Calculated properties

DFT (r2SCAN) gives the Zr-Ni-Al compound Zr₂NiAl (space group P2₁/m) a cell volume per atom of 17.6 A^3/atom.
r2SCAN+rVV10 predicts that the In-Bi compound In₂Bi (space group I4/mmm) has a cell volume per atom of 28.0 A^3/atom.